Simulation summary

formula, space group, system, method, remark, result
"a Si dangling bond (backed by one Ge, one O and one Si) near the interface of HfO2/SiO2 on Si0.75Ge0.25(001) strained to Si", -, "0.6 Å into the Si0.75Ge0.25 from interface 1, the upper (001) face of Si0.75Ge0.25 against SiO2, total charge 0, reaction: among the atoms of Si-Cl + H2O, a step that breaks Si-Cl and O-H and forms Si-O, Hf-Cl and O-H", HSE06 + transition-state theory with a kT/h prefactor, one path at one site in one model; a more direct path may be much lower; not checked against measurements, "log10 kf (kf in s⁻¹, ZPE-corrected) at 125 °C -10.2; log10 kf (kf in s⁻¹, ZPE-corrected) at 400 °C -0.5; log10 kr (s⁻¹, ZPE-corrected, T = 125 °C) -36.9; log10 kr (s⁻¹, ZPE-corrected, T = 400 °C) -16.3"
"AlN(0001), with OH on three in four of the top Al atoms and H2O on the rest", -, "etch step *Al + *OH + HBr(g) → *Al-Br + H2O(g) (HBr turning OH into H2O), 1.00 nm² cell", RPBE//r2SCAN+rVV10, "not checked against measurements; a higher saddle may lie on the way; other bonds change too; the polar slab has an unscreened field; the saddle covers only a later part of the step; the saddle may be that of another motion; the surface is metastable, as it has a lower form", "reaction barrier relative to the initial structure of the pathway 0.44 eV; ETS (relative to separated reactants) 0.17 eV; overall energy barrier (largest increase from any state to a subsequent one, including desorption) 0.76 eV"
(111) surface of copper carrying 4.6 F per nm² on the terrace, -, "etch step *CuF + *F → CuF2(g) (the Cu is an adatom, and takes F from the terrace), in-plane supercell area: 0.88 nm2", transition-state theory on RPBE//r2SCAN+rVV10, not checked against measurements; the products lie above the transition state, "log10 of the rate constant for crossing the barrier from the initial state, in s⁻¹, at 25 °C 11.1; log10 of the rate constant for crossing the barrier from the initial state, in s⁻¹, at 250 °C 12.0"
gaseous B(OH)2, -, name: dihydroxoboron, binary-encounter-Bethe (BEB) theory on Hartree-Fock orbitals with an ωB97M-V threshold, not checked against measurements, electron-impact ionisation rate coefficient for Maxwellian electrons at kT = 2 eV 1.7e-16 m³/s; electron-impact ionisation rate coefficient for Maxwellian electrons at kT = 3 eV 1.1e-15 m³/s; electron-impact ionisation rate coefficient for Maxwellian electrons at kT = 5 eV 6e-15 m³/s; electron-impact ionisation rate coefficient for Maxwellian electrons at kT = 10 eV 3.1e-14 m³/s
clean bixbyite In2O3(111), -, "reaction InCl3(en)* + 3 H* (on O) → In vacancy holding 3 H + InCl3(en)(g) (en = ethylenediamine) at a top In atom (originally bonded to 5 O), in-plane supercell area: 1.78 nm2", rev-vdW-DF2//r2SCAN+rVV10, not checked against measurements; a state may be metastable; the last uptake includes an O atom's return to its site, E_des of the etch product 3.14 eV
reaction TiF4* + Si* → TiF3* + SiF* on Si-terminated C54-TiSi2(111) precovered with 8.8 Si per nm², -, periodic surface cell of 1.36 square nanometres, optB88-vdW//rev-vdW-DF2, "the same calculation in rev-vdW-DF2 missed its lab check on clean surfaces' barriers; the barrier may be too low, as DFT didn't follow the whole path; DFT didn't follow the whole path", "Ea relative to separately adsorbed reactants 0.25 eV; Ea of the reverse step, with the products adsorbed apart as the reference 0.37 eV"
otherwise bare β2(2×4)-reconstructed GaAs(001) surface, -, "reaction Cl* → Cl(g) (desorption of a radical) at a surface Ga atom at the trench's edge, with a bare neighbouring As atom, 2.55 nm² surface cell", rev-vdW-DF2//r2SCAN+rVV10, not checked against measurements; a carrier lies partly on the slab's underside, E_desorption 2.84 eV
"wurtzite GaN doped with Zr (12.5% of cation sites), charge-compensated by cation vacancies (4.17% of cation sites)", -, "cell and ions relaxed to zero stress, single Ga40Zr6N48 SQS cell", PBEsol, not checked against measurements, "ε⊥^S (static, E ⊥ c) 11.05; static dielectric constant along c at fixed strain 15.73"
platinum bismuth selenide (Pt3Bi2Se2), I213, relaxed using the r2SCAN functional, LAK + Boltzmann transport with a constant relaxation time, the same calculation in r2SCAN missed its lab check on Hall coefficients for a constant mean free path, weak-field ordinary Hall coefficient at 295 K 8.11 ×10⁻¹⁰ m³/C
CH3OH adsorbed on Mo(111), -, -, detailed balance with unit sticking on r2SCAN+rVV10//rev-vdW-DF2, the same calculation in rev-vdW-DF2 missed its lab check on binding energies, log10 k_des (s⁻¹) at 200 °C 5.5; log10 k_des (s⁻¹) at 300 °C 7.3; log10 k_des (s⁻¹) at 400 °C 8.5
bare wurtzite ZnO(10-10), -, "reaction ZnCl2(PMe3)2* + 2 H* (on O) → Zn vacancy holding 2 H + ZnCl2(PMe3)2(g) at a top Zn atom (originally bonded to 3 O), 1.34 nm² cell", RPBE//r2SCAN+rVV10, not checked against measurements; a state may be metastable, E_des of the etch product 1.04 eV
one Cs atom on free-standing monolayer 1T-PtS2 with one S vacancy in the upper face, -, -, rev-vdW-DF2 on r2SCAN+rVV10 geometries, the same calculation in r2SCAN+rVV10 missed its lab check, "binding strength at the deepest site, measured from the isolated atom (positive if bound) 3.05 eV; energy of the transition state for crossing the sheet, with the free atom as zero 3.26 eV"
(3-aminopropyl)triethoxysilane adsorbed on amorphous SiO2 with 4.1 OH per nm², -, "coverage 0.69 per nm², intact", HSE06-D3//r2SCAN+rVV10, "the same calculation in r2SCAN+rVV10 missed its lab check; one small patch, and a learned potential made the glass; the surface is metastable, as it has a lower form", ΔE_ads (negative means binding) -1.87 eV
rhodium phosphide (Rh3P2), P-4m2, relaxed using the r2SCAN functional, LAK + Boltzmann transport with a constant mean free path, not checked against measurements; the lattice has imaginary phonons at 295 K in one or more functionals, "transverse orbital magnetoresistance Δρ/ρ at Bλ = 100 T nm (averaged over three axes) 0.56 %; transverse orbital magnetoresistance Δρ/ρ at Bλ = 1000 T nm (averaged over three axes) 23 %; longitudinal orbital magnetoresistance Δρ/ρ at Bℓ = 100 T nm, averaged over three axes 0.24 %; longitudinal orbital magnetoresistance Δρ/ρ at Bℓ = 1000 T nm, averaged over three axes 9.8 %"
clean TiN (100) facet, -, "reaction Mo(PhEt)2 → Mo(PhEt)* + PhEt* (Mo(PhEt)2 = bis(ethylbenzene)molybdenum) at a full inhibitor layer of butylphosphonic acid (bound by BuPO3H2 → PC4H10O3* + ½ H2; 5.6 per nm²), less one molecule per cell,, 1.78 nm² periodic slab model", rev-vdW-DF2//r2SCAN+rVV10, "not checked against measurements; a structure isn't fully relaxed; a surface atom is drawn up, over an unknown barrier; its electronic state is in doubt; the top may be a constrained point on the way into the layer", "apparent activation energy relative to the separated reactants 8.10 eV; inhibitor-induced shift in transition-state energy (inhibited minus uninhibited surface, each at its best site) 7.90 eV"
InGaZnO4, P2/m, "N on O's site, with its cations ordered, in its lowest form at each charge", DD-r2SCAN, the supercell may bias an open shell's anisotropy; not checked against measurements, "dE_f/dε for biaxial strain in the (001) plane, tension positive, q = 0 5 meV/%; ∂E_form/∂ε for [100] uniaxial loading with free lateral relaxation, tensile strain positive, charge 0 6 meV/%"
gas-phase reaction ZnMe2(NHMe2) → ZnMe2 + HNMe2, -, -, a collision-limit estimate on ωB97M(2)//PBE0-D3(BJ), not checked against measurements, "upper-bound log10 k(p→∞) at 200 °C, with k in s⁻¹ 12.6"
"initially bare Pt(111), after adsorbing 5.0 Cl per nm²", -, "reaction HCl(g) → Cl(surface) + 1/2 H2(g), 0.80 nm² cell", r2SCAN+rVV10, this method missed its lab check; r2SCAN+rVV10's magnetism here may be an artefact, "integral reaction energy at this coverage, averaged from zero coverage -0.63 eV"
"the aqueous conversion of [FeF3(H2O)2]⁻ (trigonal bipyramidal, quintet) to [FeF3(H2O)]⁻ (tetrahedral, quintet)", -, balanced by liquid water, PBE0-D3(BJ)/SMD//B3LYP-D4 with no outer waters, not checked against measurements, standard Gibbs free energy change at 25 °C -10.4 kJ mol⁻¹
Ge–Si oxidation by H2O2(aq) in SiGe modeled as the GeH(SiH3)F-SiH3 cluster, -, "stepwise oxidative pathway, 1 M etchant, 3 added explicit waters", ωB97M-V/C-PCM//B3LYP-D4, this method missed its lab check; the change with temperature is unreliable; ωB97M-V's barriers for Ge and SiGe are far above those from measured etch rates, decadic logarithm of the Eyring–Polanyi rate per bond in s⁻¹ at 80 °C with etchant at 1 mol dm⁻³ -4.4
amorphous phase of In-Ga-Zn-O with 5:1:6 cation stoichiometry, -, "O atom (neighbours In at 2.10 Å (which has 4 O), Zn at 2.14 Å (5 O), In at 2.16 Å (5 O), Zn at 2.24 Å (5 O)), quenched sample no. 2, free of defects", HSE06 ΔSCF on r2SCAN geometries, not checked against measurements; a learned potential made the glass, O 1s core-level binding energy shift relative to the O average in the defect-free film 0.08 eV
amorphous In-Ga-Zn oxide (In:Ga:Zn = 1:1:2), -, "In atom (bonded to 5 O at 2.03 to 2.22 Å), defect-free, quenched sample 3", r2SCAN with semicore states, "such values missed their lab check, which had only other elements; a learned potential made the glass", ¹¹⁵In NQCC (C_Q) 381 MHz
the reaction SiFN(CH3)2* → N(CH3)2* + SiF* on Ni-terminated δ-Ni2Si(100) (axes b < a < c), -, -, RPBE//rev-vdW-DF2, -, Ea from the adsorbed reactant 1.26 eV
amorphous HfO2 surface with an OH density of 6.7 nm⁻², -, "reaction O-H* + SiMe3(NHSiMe3) → O-SiMe3* + SiMe3(NH2) (SiMe3(NHSiMe3) = hexamethyldisilazane), supercell area 1.19 nm², p_gas = 10 Pa", transition-state theory on HSE06-D3(BJ)//r2SCAN+rVV10, not checked against measurements; one patch of a glass that a learned potential made, Arrhenius activation energy for desorption of the gaseous product at 250 °C 0.98 eV; log10 of the desorption rate constant of the gaseous product in s⁻¹ at 250 °C 9.5